Calculated properties

| Compound | Space group | Case | Functional | Remark | Result |
|---|---|---|---|---|---|
| WSi2 (tungsten silicide) | #139 | freestanding 1.14-nm-thick (110)-oriented thin film, slab of 5 atomic layers, ordered O adlayer (5.6 atoms/nm²) on the top surface | RPBE on rescaled r²SCAN geometries | not checked against measurements | adsorption energy per O atom (against ½ O2, negative if bound, without zero-point energy) -2.82 eV |
| stibnite Sb2S3 | #62 | P at the Sb position, 4c site, 6-fold coordinated by sulfur, average site–S distance 2.84 Å | HSE06 | a lower state may be missing | highest stable charge 2 e |